DFT results

Calculations on N substituting for O (site 2 of 10) in Ta2NbVO10 in Pm (10% N) with r2SCAN yield a lattice constant a of 3.898 Å, a lattice parameter b of 3.818 Å, a unit-cell parameter c of 12.79 Å, a mean distance between the dopant and its 2 nearest neighbours of 2.011 Å and an atomic volume change ΔΩ/Ω0 of 1.104 %.